3C-SiC (F-43m), Pt on C's site, charge +1, 1 unpaired electron, no free-carrier scattering, 1e20 defects/cm³ by HSE06 (partly with r²SCAN force constants) + T-matrix and Boltzmann transport (remark: the same calculation in r2SCAN missed its lab check on dopants that give free carriers; leaves out scattering by the defect's spin or reorientation; from a small supercell, whose images affect the defect strongly) → lattice thermal conductivity at 300 K (with only the defect's mass change) 168 W/(m K)
wurtzite AlN (P63mc), Pb on Al's site, charge -1, no free-carrier scattering, 1e20 defects/cm³ by r²SCAN + T-matrix and Boltzmann transport (remark: this method missed its lab check on dopants that give free carriers; the defect's scattering is probably a little low) → lattice thermal conductivity at 300 K (perpendicular to c) 89.4 W/(m K), lattice thermal conductivity at 300 K (along c) 97.2 W/(m K)